Calculated properties

monoclinic HfO$_2$ (P2$_1$/c), vacancy–vacancy defect pair (V$_\text{Hf}$–V$_\text{O}$), charge -2, on the O site with 3 Hf at 2.04 to 2.14 Å, atom: O with 2 Hf at 1.93 to 2.00 Å, 2.1 Å from the defect | r²SCAN | ground-state Bader charge of O -1.21 e | O Bader charge variation ΔQ with respect to the perfect lattice 0.08 e
clean (100) surface of TiN, reaction TiCl4 → TiCl3* + Cl* at a full inhibitor layer of acetic acid (bound by AcOH → C2H3O2* + ½ H2; 5.6 per nm²), less one molecule per cell,, surface cell area 1.78 nm² | optB88-vdW//r²SCAN+rVV10 (remark: not checked against measurements) | energy of the adsorbed products relative to the separated reactants -1.28 eV
amorphous oxide with a metal composition of In:Ga:Zn = 1:2:1, O atom (neighbours Ga at 1.83 Å (which has 4 O), Ga at 1.91 Å (3 O), Ga at 1.92 Å (4 O); 2.87 Å from the defect) at an O vacancy (charge +1; the missing O was bonded to 2 Ga and 1 Zn; nearest metals Ga at 1.6 Å, Zn at 2.6 Å, Ga at 2.7 Å, Ga at 2.9 Å and Ga at 3.1 Å) | r²SCAN (remark: a learned potential made the glass; this form is never the stable one in HSE06) | s-projected atomic spin population (PAW sphere) 0.009 electrons | p-electron spin moment of the atom within its PAW sphere 0.046 electrons
Σ43 (335)[1-10] symmetric tilt grain boundary in fcc Ir | GGA-PBEsol (remark: the same calculation in r2SCAN missed its lab check; may depend on the cell's size) | grain boundary energy per unit area 1.533 J m⁻²
Si$_2$H$_6$(a) + I(a) → SiH$_3$SiH$_2$(a) + HI(a) on tetragonal MoSi$_2$(112) (Si-terminated) | harmonic transition-state theory on optB88-vdW//rev-vdW-DF2 (remark: the same calculation in rev-vdW-DF2 missed its lab check on barriers) | log10(k$_f$/s⁻¹) at 200 °C, per site at unit coverages 0.5 | log10(k$_f$/s⁻¹) at 300 °C, per site at unit coverages 2.5 | log10(k$_f$/s⁻¹) at 400 °C, per site at unit coverages 3.9 | log10 of the reverse rate coefficient in s⁻¹ per surface site at 300 °C, for unit coverages of the reacting species 8.1
the reaction CH3CH2OH* → CH2CH2OH* + H* on Ni(111) | rev-vdW-DF2 (remark: not checked against measurements) | surface reaction energy ΔE, each adsorbate in its own cell 0.13 eV
low-density amorphous InGaZnO$_4$ (mass density 5.53 g/cm³) containing an O_i defect, local structure when q = 0: peroxide unit, one O bound to Ga/Zn at 1.91/2.02 Å, the other to Zn/In at 1.90/2.20 Å | HSE06 (relaxed in HSE06) (remark: a learned potential made the glass; not checked against measurements, and a related check on crystals missed; one site in one model; includes a lasting rearrangement of the glass; a lower form of another sort isn't counted) | effective correlation energy U_eff -0.80 eV
H-terminated Si(001)-(2×1), reaction Ge2H6(g) + H* → GeH3* + GeH4(g) (exchange with a surface group; the molecule's Ge atom gives one of its own H atoms to the leaving group, and takes the surface's) at a surface Ge atom next to Si, 2.36 nm² supercell | r²SCAN+rVV10 (remark: not checked against measurements) | E$_{ads}$ of the unreacted molecule (negative = bound) -0.35 eV | ΔE$_{rxn}$ from the separated reactants to the separated products -0.27 eV | reaction energy from separated reactants to adsorbed products, before desorption -0.47 eV | desorption energy of the gas-phase product 0.20 eV
titanium iridium germanide TiIrGe (Pnma), r²SCAN geometry, b < a < c setting | GGA-PBEsol | average Fermi velocity 2.24 ×10⁵ m/s
clean (0001) facet of Ru, reaction Ta(NMe2)5 → Ta(NMe2)4* + NMe2* (Ta(NMe2)5 = pentakis(dimethylamido)tantalum) at a full inhibitor layer of acetylacetone (enol) (bound by Hacac → C5H7O2* + ½ H2; 2.5 per nm²), less one molecule per cell,, surface cell area 1.57 nm² | r²SCAN+rVV10 | net Bader charge of the reacting Ru atom at the TS 0.12 e | net Bader charge of the reacting Ta atom at the TS 2.53 e | net Bader charge of the reacting N atom at the TS -1.09 e
single gas-phase pair of neutral Te and La atoms, lowest-lying state found, unrestricted orbitals | scalar-relativistic r²SCAN | ⟨S²⟩ value at R = 0.35 Å 3.76 | ⟨S²⟩ value at R = 0.4 Å 0.75 | ⟨S²⟩ value at R = 0.45 Å 0.75 | ⟨S²⟩ value at R = 0.5 Å 0.76 | ⟨S²⟩ value at R = 0.6 Å 3.76 | ⟨S²⟩ value at R = 0.7 Å 0.75
quartz (O$_2$Si) (P3$_2$21), Zr–H defect pair (Zr$_\text{Si}$–H$_\text{i}$), charge -1, C1 symmetry, local vibrational mode: the 2nd highest of 4 | PBEsol at r²SCAN's lattice | vibrational wavenumber in the harmonic approximation using a cell with 72 sites and a single k point 1437 cm⁻¹
aqueous conversion of [Fe(C6H4O2)(OH)(H2O)3] (distorted octahedral, sextet, ligand bound by 2 phenolic O) to [Fe(C6H5O2)(OH)2(H2O)2] (octahedral, sextet, ligand bound by 1 phenolic O and 1 phenolic OH, protonated at coordinated phenolic O), balanced by liquid water; ligand, in any protonation state: catecholate | ωB97M-V/SMD//B3LYP-D4 with no outer waters (remark: not checked against measurements) | standard Gibbs energy change (ΔG°, 25 °C) 16.8 kJ/mol
splitting of chemisorbed CH$_3$CH(CH$_3$)CH$_3$ into adsorbed CH$_3$CH(CH$_2$)CH$_3$ and a hydrogen adatom on Al-terminated θ-CuAl$_2$(001) | RPBE//rev-vdW-DF2 (remark: the reactant is unbound in this method, so this means little) | barrier height from the adsorbed reactant to the transition state 1.63 eV
Zr2SbP (P63/mmc), r2SCAN structure | r²SCAN + Boltzmann transport with a constant relaxation time (remark: this method missed its lab check on Hall coefficients for a constant mean free path) | weak-field ordinary Hall coefficient at 295 K with the magnetic field along the a axis -9.14 ×10⁻¹⁰ m³/C | R$_H$ (ordinary, B → 0, B ∥ c, T = 295 K, negative if electron-like) -6.04 ×10⁻¹⁰ m³/C | direction-averaged ordinary low-field Hall coefficient R$_H$ at 295 K (negative for electrons) -8.11 ×10⁻¹⁰ m³/C
Mn-substituted Σ5 (310)[001] STGB (Al site) of CsCl-type RuAl, areal solute density 1.18 atoms/nm² | r²SCAN + Landauer transport (remark: this method missed its lab check on pure metals' clean boundaries; what a magnetic solute adds depends strongly on the functional; may not be converged) | segregation-induced change in GB specific resistance 0.050 fΩ m² | specific resistance 2.44 fΩ m² | 1 − T̄ (T̄ = mean electron transmission probability) 76.1 % | Landauer–Büttiker conductance per unit area 0.3120 ×10¹⁵ S/m²
zirconium silicide ZrSi$_2$ (Cmcm), (010) face, outer planes as cut: Zr/Si2/Zr/Si at depths of 0.0/2.1/4.3/5.0 Å, axes: 3.7 × 14.8 × 3.7 Å | r²SCAN+rVV10//rev-vdW-DF2 (remark: not checked against measurements) | specific surface energy (at mid-range chemical potentials) 3.8 J m⁻²
interstitial B at the Si-terminated CoSi$_2$(111)/N-terminated WC-type TaN(0001) coincidence interface, solute coverage 1 atom per 0.86 nm², 7:12 coincidence cell, 10.9° rotation, TaN strained -2.2% and -2.2% | r²SCAN (remark: this method missed its lab check; an idealized interface, with no sites tried inside the TaN; a lower structure may exist; the clean interface may be only metastable; the conductor would break within itself first; the fracture surfaces are metastable) | ΔW$_{sep}$ per solute atom (Rice-Wang), solute on the TaN fracture surface, negative for embrittlement -1.47 eV | shift in the work of separation per unit interface area due to segregation, for cleavage leaving the solute on TaN -0.28 J m⁻²
O vacancy close to the Si(001)/SiO$_2$ interface, 0.2 Å into the Si from interface 2, at a site bonded to 2 Si | HSE (remark: one site in one model; one charge is only metastable; this method missed its lab check) | E$_t$ − E$_v$ (+2/+1), Si -0.15 eV | E$_C$ − E$_t$ (+2/+1, Si) 1.28 eV | thermodynamic transition level ε(+2/+1) relative to the valence band maximum of amorphous SiO$_2$ 3.71 eV | depth of the (+2/+1) defect level below the conduction band edge of amorphous SiO$_2$ 3.76 eV | E$_t$ − E$_v$ (+2/0), Si -0.64 eV | E$_C$ − E$_t$ (+2/0, Si) 1.76 eV
Sc-doped polar orthorhombic ZrO$_2$ (Pca2₁) with Sc on 6.25% of cation sites and charge-compensating vacancies on 1.56% of O sites, (111) film, in-plane biaxial strain +1%, a single quasi-random Zr$_{30}$Sc$_2$O$_{63}$ configuration | r²SCAN (remark: not checked against measurements) | tr(ε^S)/3 (static, relative) 27.1 | static dielectric constant normal to the film at fixed strain 26.1 | average ion-clamped dielectric constant ε$_∞$ 4.97 | static k value along the long a-axis at fixed strain 22.1 | static relative permittivity ε$_r$ along the b axis at constant strain 28.7 | clamped static relative permittivity along the polar axis c 30.6
the transition state of the gas-phase protolysis Ni(CH2CHCH2)Cp + N2H4 → Ni(NH2NH)Cp + CH3CHCH2, singlet path | ωB97X-D3(BJ) | length of the breaking Ni–C bond 2.06 Å | Ni-C Mayer bond order (breaking bond) 0.93 | length of the breaking H–N bond 1.38 Å | H-N Mayer bond order (breaking bond) 0.35 | length of the developing nickel–nitrogen bond 1.87 Å | Mayer's bond order for the nascent nickel-nitrogen bond 0.81
tetragonal (P42/nmc) Hf0.5Zr0.5O2 with Se on 3.12% of the anion sites, fully relaxed, single Hf$_{16}$Zr$_{16}$O$_{62}$Se$_2$ SQS | r²SCAN+rVV10 (remark: this method missed its lab check; the tetragonal cell is distorted, and is tetragonal only on average; functionals disagree widely) | tr(ε^S)/3 (static, relative) 31.3 | smallest principal value of ε$_r$^S (static) 20.0 | intermediate principal static dielectric constant (strain-clamped) 34.7 | maximum principal value of the clamped static dielectric tensor (constant strain) 39.2
the aqueous equilibrium [Ti(OH)4(H2O)2] + C2H5NO2 ⇌ [Ti(C2H4NO2)(OH)3(H2O)] + 2 H2O, ligand, in any protonation state: acetohydroxamate | DLPNO-CCSD(T)/CBS//B3LYP-D4 plus ωB97M-V/SMD solvation with no outer waters (remark: not checked against measurements, and ωB97M-V/SMD's mean absolute error on binding constants is 8.1 log units) | log10(K$_{eq}$) at T = 25 °C 12.5
AlN(0001), with NH2 on three in four of the top Al atoms and NH3 on the rest, etch step *Al + *NH2 + HF(g) + NH3(g) → *Al-F + NH3(g) + NH3(g) (HF turning NH2 into NH3, with NH3 as the proton's relay), 1.00 nm² cell | rev-vdW-DF2//r²SCAN+rVV10 (remark: not checked against measurements; the polar slab has an unscreened field) | reaction barrier measured from the adsorbed initial state 1.47 eV | TS energy relative to isolated reactants 0.40 eV | back-reaction barrier from an intermediate 0.36 eV
uncovered (111) face of copper, Cl atom (in Cl2OP; bonded to P, and to Cu of the surface) of reacted POCl3 (split into Cl2OP (on Cu) and Cl (on Cu)), adsorbed at an areal density of 1.14/nm² | PBEsol ΔSCF on r²SCAN+rVV10 geometries (remark: its lab check passed, but had no case like this; other products may be lower) | binding energy E$_b$ of the chlorine 2p3/2 level with respect to the Fermi energy after calibration to one experimental line 198.74 eV
the aqueous equilibrium [TiF(OH)(H2O)4]²⁺ ⇌ [TiOF(H2O)4]⁺ + H⁺ | ωB97M-V/SMD//B3LYP-D4 with 12 explicit outer waters (remark: this method missed its lab check; the method's mean absolute error on like measurements is 1.6 log units; a structure keeps a stray imaginary mode) | −log₁₀ K$_a$ (T = 25 °C) 0.2 | standard reaction free energy ΔG° at 25 °C 1.3 kJ/mol
β-phase Ga$_2$O$_3$ (C2/m) doped on Ga sites to Nb/(Nb + Ga) = 2.5 at.% (9.5×10²⁰ Nb atoms/cm³), neutral dopants periodically arranged on C$_s$ sites with 6-fold oxygen coordination, undoped lattice constants from r2SCAN, SOC omitted | LAK on r²SCAN geometries (remark: not checked against measurements; dopant states pin the Fermi level, so the carrier count is an estimate) | total magnetic moment per dopant 1.38 Bohr magnetons | site-projected magnetic moment of Nb 1.08 Bohr magnetons | spin moment on the atoms adjacent to Nb 0.01 Bohr magnetons
gas-phase dissociation MoCp2F2⁻ (rearranged) → MoCp2F + F⁻ | ωB97M-V//ωB97X-D3(BJ) (remark: not checked against measurements) | dissociation energy at 0 K 1.70 eV
2L WSe$_2$ (parallel, AbA/AbA), vertical pressure P$_z$ = 1 GPa, site labels in bottom-up order, uppercase anions | HSE06-D3(BJ) on r²SCAN+rVV10 geometries (remark: not checked against measurements; sensitive to the layer spacing, which this method didn't relax) | generalized stacking fault energy (enthalpy) relative to AbA BcB 176.18 meV per unit cell
MeNH2 adsorbed on Si(100)-(2×1), with one H on each dimer atom, undissociated, 0.85 molecules/nm² | r²SCAN+rVV10 (remark: not checked against measurements) | adsorption energy E$_{ads}$ (negative = exothermic) -0.29 eV
ordered Hf$_{0.5}$Zr$_{0.5}$O$_2$ (Pc), N-on-O substitution, polar orthorhombic phase, Hf and Zr in alternate (001) planes, charge 0, spin 1/2, on the O site with 2 Hf and 1 Zr at a mean 2.11 Å, about C1 symmetry, nucleus: N with 2 Hf at 2.10 to 2.18 Å and 1 Zr at 2.20 Å, part of the defect and with the most spin | r²SCAN on HSE06 geometries (remark: this charge is never the stable one; in a test radical the isotropic part was over 25% off the all-electron value) | isotropic part of the nitrogen-14 hyperfine tensor 42.7 MHz | axial part b of the ¹⁴N hyperfine interaction (A∥ = a$_{iso}$ + 2b) 36.8 MHz
M-phase (P21/c) ZrO$_2$ ($\bar{1}$11) film with 5 layers of metal ions and vacuum on both sides, NH substituted for O on both faces, 2 per face per 44 Å² cell | r²SCAN+rVV10 (remark: not checked against measurements) | average bond length in cation layer 1 from the surface (averaged over both surfaces) 2.152 Å | average bond length in cation layer 2 from the surface (averaged over both surfaces) 2.145 Å | average bond length in cation layer 3 from the surface (averaged over both surfaces) 2.140 Å